NaLiSiB$_3$ (space group R$\bar{3}$m) / a learned potential, on slabs that it relaxed and DFT didn't / area-weighted surface energy of the Wulff shape (MLIP-relaxed slabs, no DFT relaxation) 0.69 J/m2 / fractional contribution of the dominant facet family to the Wulff surface area, using MLFF-relaxed rather than DFT-relaxed slabs 67 % / equilibrium morphology flatness from MLFF-optimised slabs without DFT re-optimisation 4 / equilibrium crystal shape (ECS) elongation from MLFF-relaxed slabs without DFT relaxation 1 / Wulff particle sphericity Ψ (surface slabs relaxed by a machine-learning force field, not DFT) 0.67
K3Y2Zr4Co4Bi5Se2 (space group R3m) / a learned potential, on slabs that it relaxed and DFT didn't / area-weighted surface energy of the Wulff shape (MLIP-relaxed slabs, no DFT relaxation) 0.42 J/m2 / fractional contribution of the dominant facet family to the Wulff surface area, using MLFF-relaxed rather than DFT-relaxed slabs 73 % / equilibrium morphology flatness from MLFF-optimised slabs without DFT re-optimisation 4.97 / equilibrium crystal shape (ECS) elongation from MLFF-relaxed slabs without DFT relaxation 1 / Wulff particle sphericity Ψ (surface slabs relaxed by a machine-learning force field, not DFT) 0.61
TlCuF3 (space group I4/mcm) / a learned potential, on slabs that it relaxed and DFT didn't / area-weighted surface energy of the Wulff shape (MLIP-relaxed slabs, no DFT relaxation) 0.46 J/m2 / fractional contribution of the dominant facet family to the Wulff surface area, using MLFF-relaxed rather than DFT-relaxed slabs 38 % / equilibrium morphology flatness from MLFF-optimised slabs without DFT re-optimisation 1 / equilibrium crystal shape (ECS) elongation from MLFF-relaxed slabs without DFT relaxation 1.17 / Wulff particle sphericity Ψ (surface slabs relaxed by a machine-learning force field, not DFT) 0.94
NbBO$_4$ (space group I4$_1$/amd) / a learned potential, on slabs that it relaxed and DFT didn't / area-weighted surface energy of the Wulff shape (MLIP-relaxed slabs, no DFT relaxation) 1.20 J/m2 / fractional contribution of the dominant facet family to the Wulff surface area, using MLFF-relaxed rather than DFT-relaxed slabs 66 % / equilibrium morphology flatness from MLFF-optimised slabs without DFT re-optimisation 1.45 / equilibrium crystal shape (ECS) elongation from MLFF-relaxed slabs without DFT relaxation 1 / Wulff particle sphericity Ψ (surface slabs relaxed by a machine-learning force field, not DFT) 0.89
Rb2Mg7Te8 (space group P-4m2) / a learned potential, on slabs that it relaxed and DFT didn't / area-weighted surface energy of the Wulff shape (MLIP-relaxed slabs, no DFT relaxation) 0.30 J/m2 / fractional contribution of the dominant facet family to the Wulff surface area, using MLFF-relaxed rather than DFT-relaxed slabs 55 % / equilibrium morphology flatness from MLFF-optimised slabs without DFT re-optimisation 2.55 / equilibrium crystal shape (ECS) elongation from MLFF-relaxed slabs without DFT relaxation 1 / Wulff particle sphericity Ψ (surface slabs relaxed by a machine-learning force field, not DFT) 0.76
KNa$_3$B$_{32}$P$_{36}$ (space group P$\bar{4}$m2) / a learned potential, on slabs that it relaxed and DFT didn't / area-weighted surface energy of the Wulff shape (MLIP-relaxed slabs, no DFT relaxation) 1.01 J/m2 / fractional contribution of the dominant facet family to the Wulff surface area, using MLFF-relaxed rather than DFT-relaxed slabs 66 % / equilibrium morphology flatness from MLFF-optimised slabs without DFT re-optimisation 3.68 / equilibrium crystal shape (ECS) elongation from MLFF-relaxed slabs without DFT relaxation 1 / Wulff particle sphericity Ψ (surface slabs relaxed by a machine-learning force field, not DFT) 0.69
Ti$_6$C$_5$ (space group C2/m) / a learned potential, on slabs that it relaxed and DFT didn't / area-weighted surface energy of the Wulff shape (MLIP-relaxed slabs, no DFT relaxation) 2.35 J/m2 / fractional contribution of the dominant facet family to the Wulff surface area, using MLFF-relaxed rather than DFT-relaxed slabs 63 % / equilibrium morphology flatness from MLFF-optimised slabs without DFT re-optimisation 1.01 / equilibrium crystal shape (ECS) elongation from MLFF-relaxed slabs without DFT relaxation 1.01 / Wulff particle sphericity Ψ (surface slabs relaxed by a machine-learning force field, not DFT) 0.83
GaSn$_2$Bi (space group I$\bar{4}$2d), face: (0 0 1) / a learned potential, on slabs that it relaxed and DFT didn't / area-weighted surface energy of the Wulff shape (MLIP-relaxed slabs, no DFT relaxation) 0.59 J/m2 / fractional contribution of the dominant facet family to the Wulff surface area, using MLFF-relaxed rather than DFT-relaxed slabs 57 % / equilibrium morphology flatness from MLFF-optimised slabs without DFT re-optimisation 1 / equilibrium crystal shape (ECS) elongation from MLFF-relaxed slabs without DFT relaxation 1.01 / Wulff particle sphericity Ψ (surface slabs relaxed by a machine-learning force field, not DFT) 0.95 / area fraction of {001} facets in the Wulff shape (MLIP-relaxed slabs, no DFT relaxation) 9 %
2H-MoS2 (space group P63/mmc) / a learned potential, on slabs that it relaxed and DFT didn't / area-weighted surface energy of the Wulff shape (MLIP-relaxed slabs, no DFT relaxation) 0.53 J/m2 / fractional contribution of the dominant facet family to the Wulff surface area, using MLFF-relaxed rather than DFT-relaxed slabs 77 % / equilibrium morphology flatness from MLFF-optimised slabs without DFT re-optimisation 7.38 / equilibrium crystal shape (ECS) elongation from MLFF-relaxed slabs without DFT relaxation 1 / Wulff particle sphericity Ψ (surface slabs relaxed by a machine-learning force field, not DFT) 0.53
Ru$_2$O$_2$F$_5$ (space group P$\bar{1}$) / a learned potential, on slabs that it relaxed and DFT didn't / area-weighted surface energy of the Wulff shape (MLIP-relaxed slabs, no DFT relaxation) 0.45 J/m2 / fractional contribution of the dominant facet family to the Wulff surface area, using MLFF-relaxed rather than DFT-relaxed slabs 24 % / equilibrium morphology flatness from MLFF-optimised slabs without DFT re-optimisation 1.11 / equilibrium crystal shape (ECS) elongation from MLFF-relaxed slabs without DFT relaxation 1.34 / Wulff particle sphericity Ψ (surface slabs relaxed by a machine-learning force field, not DFT) 0.90
BaBiO$_3$ (barium bismuthate) (space group P$\bar{1}$) / a learned potential, on slabs that it relaxed and DFT didn't / area-weighted surface energy of the Wulff shape (MLIP-relaxed slabs, no DFT relaxation) 0.73 J/m2 / fractional contribution of the dominant facet family to the Wulff surface area, using MLFF-relaxed rather than DFT-relaxed slabs 28 % / equilibrium morphology flatness from MLFF-optimised slabs without DFT re-optimisation 1.16 / equilibrium crystal shape (ECS) elongation from MLFF-relaxed slabs without DFT relaxation 1.11 / Wulff particle sphericity Ψ (surface slabs relaxed by a machine-learning force field, not DFT) 0.92
LiZr$_3$Pd$_2$N (space group Fd$\bar{3}$m) / a learned potential, on slabs that it relaxed and DFT didn't / area-weighted surface energy of the Wulff shape (MLIP-relaxed slabs, no DFT relaxation) 1.74 J/m2 / fractional contribution of the dominant facet family to the Wulff surface area, using MLFF-relaxed rather than DFT-relaxed slabs 69 % / equilibrium morphology flatness from MLFF-optimised slabs without DFT re-optimisation 1 / equilibrium crystal shape (ECS) elongation from MLFF-relaxed slabs without DFT relaxation 1 / Wulff particle sphericity Ψ (surface slabs relaxed by a machine-learning force field, not DFT) 0.93
eulytite-type bismuth germanate / a learned potential, on slabs that it relaxed and DFT didn't / area-weighted surface energy of the Wulff shape (MLIP-relaxed slabs, no DFT relaxation) 0.88 J/m2 / fractional contribution of the dominant facet family to the Wulff surface area, using MLFF-relaxed rather than DFT-relaxed slabs 97 % / equilibrium morphology flatness from MLFF-optimised slabs without DFT re-optimisation 1 / equilibrium crystal shape (ECS) elongation from MLFF-relaxed slabs without DFT relaxation 1 / Wulff particle sphericity Ψ (surface slabs relaxed by a machine-learning force field, not DFT) 0.91
CsRu2Au2Ga4 (space group I4/mmm) / a learned potential, on slabs that it relaxed and DFT didn't / area-weighted surface energy of the Wulff shape (MLIP-relaxed slabs, no DFT relaxation) 0.76 J/m2 / fractional contribution of the dominant facet family to the Wulff surface area, using MLFF-relaxed rather than DFT-relaxed slabs 47 % / equilibrium morphology flatness from MLFF-optimised slabs without DFT re-optimisation 2.47 / equilibrium crystal shape (ECS) elongation from MLFF-relaxed slabs without DFT relaxation 1 / Wulff particle sphericity Ψ (surface slabs relaxed by a machine-learning force field, not DFT) 0.83
BaNbF7 (space group Pa-3) / a learned potential, on slabs that it relaxed and DFT didn't / area-weighted surface energy of the Wulff shape (MLIP-relaxed slabs, no DFT relaxation) 0.46 J/m2 / fractional contribution of the dominant facet family to the Wulff surface area, using MLFF-relaxed rather than DFT-relaxed slabs 89 % / equilibrium morphology flatness from MLFF-optimised slabs without DFT re-optimisation 1 / equilibrium crystal shape (ECS) elongation from MLFF-relaxed slabs without DFT relaxation 1 / Wulff particle sphericity Ψ (surface slabs relaxed by a machine-learning force field, not DFT) 0.93
LaPt4In (space group F-43m), face: (1 0 0) / a learned potential, on slabs that it relaxed and DFT didn't / area-weighted surface energy of the Wulff shape (MLIP-relaxed slabs, no DFT relaxation) 1.80 J/m2 / fractional contribution of the dominant facet family to the Wulff surface area, using MLFF-relaxed rather than DFT-relaxed slabs 35 % / equilibrium morphology flatness from MLFF-optimised slabs without DFT re-optimisation 1 / equilibrium crystal shape (ECS) elongation from MLFF-relaxed slabs without DFT relaxation 1 / Wulff particle sphericity Ψ (surface slabs relaxed by a machine-learning force field, not DFT) 0.98 / area fraction of {100} facets in the Wulff shape (MLIP-relaxed slabs, no DFT relaxation) 17 %